Computed values

Formula  Functional  Remark  Result  experiment
P63mc BeO(11-20) on R-3m RbLaSe2(10-14)  r2SCAN+rVV10 with HSE06 band edges  -  valence offset (film less substrate) -3.26 eV; conduction offset (film less substrate) 3.46 eV  -
KBr(110)/RbHoSe2(10-14) heterojunction  r2SCAN+rVV10 with HSE06 band edges  4f levels left out  valence offset (film less substrate) -1.93 eV; conduction offset (film less substrate) 1.02 eV  -
V2O5(001)/InN(0001)A heterojunction  r2SCAN+rVV10 with HSE06 band edges  -  valence offset (film less substrate) -1.10 eV; conduction offset (film less substrate) 1.05 eV  -
GaSb(110)/CdZnTe2(112) [zincblende (110)] heterojunction  r2SCAN+rVV10 with HSE06 band edges  -  valence offset (film less substrate) 0.695 eV; conduction offset (film less substrate) -0.220 eV  -
Fm-3m HfO2(110) on R3m GeTe(11-20)  r2SCAN+rVV10 with HSE06 band edges  -  valence offset (film less substrate) -4.56 eV; conduction offset (film less substrate) 0.165 eV  -
MgF2(101)/PbSb2O6(11-20) heterojunction  r2SCAN+rVV10 with HSE06 band edges  -  valence offset (film less substrate) -2.80 eV; conduction offset (film less substrate) 3.62 eV  -
LiI(111)/CaAgAs(10-10) heterojunction  r2SCAN+rVV10 with HSE06 band edges  -  valence offset (film less substrate) -3.20 eV  -
hexagonal GaN(11-20)/BeSe(110) heterojunction  r2SCAN+rVV10 with HSE06 band edges  -  valence offset (film less substrate) -1.33 eV; conduction offset (film less substrate) -1.47 eV  -
RbF(100)/AlInP2(100) [zincblende (110)] heterojunction, coincidence cell 2  r2SCAN+rVV10 with HSE06 band edges  -  valence offset (film less substrate) -4.21 eV; conduction offset (film less substrate) 1.35 eV  -
Cr2O3(01-12)/Zn2PN3(100) heterojunction  r2SCAN+rVV10 with HSE06 band edges  -  valence offset (film less substrate) -0.304 eV; conduction offset (film less substrate) 0.0283 eV  -
SrTiO3(100)/orthorhombic BaTiO3(100) heterojunction  r2SCAN+rVV10 with HSE06 band edges  -  valence offset (film less substrate) 0.0893 eV; conduction offset (film less substrate) -0.0905 eV  the interface of SrTiO3 with BaTiO3: valence band offset 0 eV (in size)
GaS(0001)/WSe2(0001) heterojunction  r2SCAN+rVV10 with HSE06 band edges  -  valence offset (film less substrate) -1.01 eV; conduction offset (film less substrate) -0.152 eV  -
BeTe(110)/GaAs(110) heterojunction  r2SCAN+rVV10 with HSE06 band edges  -  valence offset (film less substrate) -0.354 eV; conduction offset (film less substrate) 0.723 eV  -
Li3TaO4(001)/cubic CuI(100) heterojunction  r2SCAN+rVV10 with HSE06 band edges  -  valence offset (film less substrate) -2.91 eV; conduction offset (film less substrate) 0.690 eV  -
Fm-3m SrF2(110) on I4/mmm CaO2(001)  r2SCAN+rVV10 with HSE06 band edges  -  valence offset (film less substrate) -3.08 eV; conduction offset (film less substrate) 0.882 eV  -
InP(110)/AlInAs2(100) [zincblende (110)] heterojunction  r2SCAN+rVV10 with HSE06 band edges  -  valence offset (film less substrate) -0.263 eV; conduction offset (film less substrate) -0.279 eV  -
Fm-3m RbCl(100) on Fm-3m MgO(100)  r2SCAN+rVV10 with HSE06 band edges  -  valence offset (film less substrate) -0.892 eV; conduction offset (film less substrate) -1.29 eV  -
NaBr(110)/CsS(101) heterojunction  r2SCAN+rVV10 with HSE06 band edges  -  valence offset (film less substrate) -1.30 eV; conduction offset (film less substrate) 1.33 eV  -
hexagonal MoS2(0001)/rhombohedral Al2O3(0001) heterojunction, coincidence cell 2  r2SCAN+rVV10 with HSE06 band edges  -  valence offset (film less substrate) 1.49 eV; conduction offset (film less substrate) -5.25 eV  -
Ar(110)/RbAgO(100) heterojunction, coincidence cell 4  r2SCAN+rVV10 with HSE06 band edges  -  valence offset (film less substrate) -6.93 eV; conduction offset (film less substrate) 0.600 eV  -
NaCl(110)/InS(100) heterojunction  r2SCAN+rVV10 with HSE06 band edges  -  valence offset (film less substrate) -1.63 eV; conduction offset (film less substrate) 3.17 eV  -
P63mc ZnO(10-10) on Pmc21 AlInN2(010) [wurtzite (10-10)]  r2SCAN+rVV10 with HSE06 band edges  -  valence offset (film less substrate) -0.613 eV; conduction offset (film less substrate) -0.607 eV  -
CsBr(110)/ZrSiO4(100) heterojunction  r2SCAN+rVV10 with HSE06 band edges  -  valence offset (film less substrate) 1.07 eV; conduction offset (film less substrate) 0.148 eV  -
rhombohedral MoS2(0001)/CaP(10-10) heterojunction  r2SCAN+rVV10 with HSE06 band edges  -  valence offset (film less substrate) -0.733 eV; conduction offset (film less substrate) -0.349 eV  -
R-3 NaBiO3(0001) on R-3m Sb2Te3(0001)  r2SCAN+rVV10 with HSE06 band edges  -  valence offset (film less substrate) -2.73 eV; conduction offset (film less substrate) -0.308 eV  -
ZrS3(001)/AlInP2(100) [zincblende (110)] heterojunction  r2SCAN+rVV10 with HSE06 band edges  -  valence offset (film less substrate) -0.513 eV; conduction offset (film less substrate) -0.734 eV  -
Fm-3m AgBr(100) on P4/nmm LaSF(001)  r2SCAN+rVV10 with HSE06 band edges  -  valence offset (film less substrate) 0.719 eV; conduction offset (film less substrate) 0.310 eV  -
SrTe(100)/Ca4Sb2O(001) heterojunction  r2SCAN+rVV10 with HSE06 band edges  -  valence offset (film less substrate) -0.747 eV; conduction offset (film less substrate) 0.0864 eV  -
Pm-3m SrTiO3(110) on F-43m SiGe(110)  r2SCAN+rVV10 with HSE06 band edges  -  valence offset (film less substrate) -3.26 eV; conduction offset (film less substrate) -0.930 eV  -
FeSi(100)/MgTe(10-10) heterojunction  r2SCAN+rVV10 with HSE06 band edges  -  valence offset (film less substrate) 0.466 eV; conduction offset (film less substrate) -1.19 eV  -
ZnSe(110)/CuInSe2(110) heterojunction  r2SCAN+rVV10 with HSE06 band edges  -  valence offset (film less substrate) -0.634 eV; conduction offset (film less substrate) 0.966 eV  the interface of ZnSe with CuInSe2: valence band offset 0.7 eV (in size, ZnSe on CuInSe2, photoemission), conduction band offset 0.84 eV (ZnSe's edge is the higher, from XPS valence offset and band gaps)
LaInO3(100)/BaSrTi2O6(100) [perovskite (110)] heterojunction  r2SCAN+rVV10 with HSE06 band edges  -  valence offset (film less substrate) -0.243 eV; conduction offset (film less substrate) 0.802 eV  -